Calculated properties

cubic Al1 Cu1 Pd1 Rh1 (space group F4̄3m, cubic)
functional: PBEsol
volume: 13.1 A^3/atom